DFT results

r2SCAN+U shifted to the HSE06 gap run on PbFe2P4O14 (P-1) finished: direct absorption onset at α = 1 μm⁻¹ = 3.86 eV, calculated absorption onset relative to the band gap = 0.13 eV, direct absorption onset at α = 10 μm⁻¹ = 4.04 eV, absorption coefficient at 589 nm from direct transitions = 0.00 per μm, ideal solar cell efficiency for a 0.5 μm thick absorber with direct absorption only = 0.2 %
r2SCAN run on Ca2Au2ZnIn3 (Cm) finished: indium 5p occupation number per atom = 2.7, normalized first moment of the occupied In 5p projected density of states about E_F = -2.74 eV
r2SCAN run on Nb3Zr (Cmcm) finished: ρ × λ (worst axis) = 8.33 ×10⁻¹⁶ Ω m²
r2SCAN run on MoMn4Al (F-43m) finished: Mo 4d contribution to N(E_F) in states per eV per Mo atom = 0.62, Mn 3d contribution to N(E_F) in states per eV per Mn atom = 0.61, Al 3p contribution to N(E_F) in states per eV per Al atom = 0.18
r2SCAN run on Mo2IrB2 (Pnnm) finished: plasma energy = 3.41 eV, rms Fermi velocity ⟨v_F²⟩^(1/2) = 3.25 ×10⁵ m/s, figure of merit ρ_0λ = 15.1 ×10⁻¹⁶ Ω m², ω_p,min = 2.80 eV, maximum plasma energy ħω_p = 4.10 eV, electrical resistivity times electron mean free path (ρ·λ) for transport along the best axis = 11.5 ×10⁻¹⁶ Ω m²
r2SCAN run on CaYAgZn (P4mm) finished: yttrium 4d occupation number per atom = 2.5, normalized first moment of the occupied Y 4d projected density of states about E_F = -1.75 eV, silver 4d occupation number per atom = 9.8, normalized first moment of the occupied Ag 4d projected density of states about E_F = -5.09 eV, zinc 3d occupation number per atom = 10, normalized first moment of the occupied Zn 3d projected density of states about E_F = -7.23 eV
r2SCAN+rVV10 run on AgYCaTe3 (Pnma) finished: mean atoms-in-molecules (AIM) basin volume for Ag = 21.0 Å³, mean atoms-in-molecules (AIM) basin volume for Ca = 15.2 Å³, mean atoms-in-molecules (AIM) basin volume for Y = 16.1 Å³, mean atoms-in-molecules (AIM) basin volume for Te = 41.7 Å³
r2SCAN run on AlFeMn (Pnma) finished: largest local spin moment inside an integration sphere = 3.26 Bohr magnetons, energy difference E_non-AM − E_AM between the most stable non-altermagnetic and altermagnetic orders = -53 meV per magnetic atom
r2SCAN run on MgRhSi (P4/nmm) finished: bare Drude plasma energy = 4.90 eV, lowest bare plasma energy over all polarisations = 4.75 eV, lowest plasmon frequency = 18.05 eV, quasi-static Q_LSPR (−ε_1/ε_2) at 633 nm = 0.11, fraction of incident sunlight absorbed by an opaque specimen = 45 %, T_lum (film thickness 10 nm) = 32 %
r2SCAN+rVV10 run on C2H7BaO8P (P21/c) finished: stiffness matrix element C44 = 25.8 GPa, stiffness matrix element C55 = 19.5 GPa, stiffness matrix element C66 = 19.2 GPa, stiffness matrix element C15 = -5.2 GPa, stiffness matrix element C25 = -2.6 GPa, stiffness matrix element C35 = 0.0 GPa
r2SCAN run on AlGaNi4Hf2 (P-3m1) finished: G = 76.6 GPa, E = 200 GPa, transverse contraction ratio = 0.31, calculated density = 10.1 g/cm3, hydrostatic bulk modulus = 171 GPa, elastic anisotropy (universal index) = 0.07
r2SCAN run on Pt2IrLa3 (C2/m) finished: Bader partial charge averaged over La sites = 1.45 e, Bader partial charge averaged over Ir sites = -1.51 e, Bader partial charge averaged over Pt sites = -1.43 e